Computed values

## MgHg3Se4 [Pmm2]
evGW0@r²SCAN results
calculated band-gap energy: 0.37 eV

## In3GaP2As2 [Cmm2]
HSE06 hybrid DFT results
calculated band-gap energy: 1.02 eV